First-principles data

amorphous In-Ga-Zn-O (In:Ga:Zn = 3:1:1), Zn atom (neighbours O at 1.93, 1.96, 2.00 and 2.09 Å; nearest metal In at 2.90 Å; 2.22 Å from the defect) at an O vacancy (charge +2; the missing O was bonded to 2 In and 2 Zn; nearest metals Zn at 2.2 Å, Zn at 2.7 Å, In at 2.9 Å, Ga at 3.1 Å and Ga at 3.1 Å); LAK on r²SCAN geometries (remark: such values missed their lab check; a learned potential made the glass); ⁶⁷Zn quadrupole coupling constant (C_Q): 52.6 MHz; quadrupolar asymmetry parameter η_Q: 0.26
clean (0001) surface of ruthenium, reaction Ru(chd)(CO)3 → Ru(chd)(CO)2* + CO* (Ru(chd)(CO)3 = tricarbonyl(1,3-cyclohexadiene)ruthenium) at a full inhibitor layer of acetylacetone (enol) (bound by Hacac → C5H7O2* + ½ H2; 2.5 per nm²), 1.57 nm² of surface per supercell; r²SCAN+rVV10 (remark: not checked against measurements; the inhibitors move aside, over an unknown barrier); final-state energy with products adsorbed, relative to reactants at infinite separation: -1.68 eV
gaseous RhHCl2; PW6B95-D3(BJ)//ωB97X-D3(BJ); singlet–triplet gap (E_S − E_T): 12.0 kJ mol⁻¹
alpha-quartz silica, interstitial Au atom, total spin moment of 1 μB in the +2 charge state and 0 μB in the +1 charge state; HSE06; generalized coordinate change ΔQ, charge states +2/+1: 3.05 amu^½ Å; maximum ionic displacement between the +2 and +1 charge states: 0.30 Å
InGaZnO4 in the amorphous state, Ga atom (bonded to 5 O; to 4 O without the defect; 2.53 Å from the defect) (the lower in shift of 2 such) at interstitial H (charge -1; as a hydroxyl; nearest metals Ga at 2.5 Å, Ga at 2.5 Å, Ga at 2.8 Å, Ga at 2.9 Å and In at 3.0 Å); r2SCAN (remark: not checked against measurements; a learned potential made the glass; metals trap two of the electrons, and in HSE06 such forms are almost never as stable as charge +1; includes a lasting rearrangement of the glass; without the cell's charged background, about 0.2 eV higher per unit of positive charge; with the core hole its sign may differ); initial-state ΔBE(Ga 1s) vs. the Ga mean in the defect-free film: 0.00 eV; initial-state ΔBE(Ga 1s) vs. the same atom without the defect: -0.47 eV
β-Ga2O3 (C2/m), As on O's site, on the O site with 4 Ga neighbours at a mean 2.01 Å, net spin 1 μB at charge +4 and 0 μB at charge +3; DD-r²SCAN (remark: it has rearranged away from the named sites; one charge is never the lowest (negative U); an unsure charge correction; one vibration describes it poorly; such barriers missed their lab check, and real ones can be far lower); classical e⁻ capture barrier (CCD curve crossing, q_initial = +4): 1.05 eV; Marcus activation energy for electron capture by the defect in charge state +4: 0.30 eV
amorphous Al2O3 with 7.2 OH per nm², trichloro(propyl)silane adsorbed, 1.11 nm² cell; r²SCAN+rVV10 (remark: not checked against measurements; includes a surface proton's move; one patch of a glass that a learned potential made; the slab has a lower form); adsorption energy for molecular (undissociated) adsorption, negative if favorable: -0.95 eV
O_i defect in amorphous In-Ga-Zn oxide, cation ratio In:Ga:Zn = 2:1:2, site relaxing to a peroxide at q = 0, with O–Ga = 1.98 Å and O–In = 2.24 Å on one O, O–Zn = 1.95 and 1.99 Å on the other; r2SCAN (remark: a learned potential made the glass; not checked against measurements, and a related check on crystals missed; a single hole may be bound too weakly; one site in one model; a lower form of another sort isn't counted); transition level ε(-/0) measured down from the CBM: 0.24 eV; transition level ε(-/0) measured from the VBM: 0.88 eV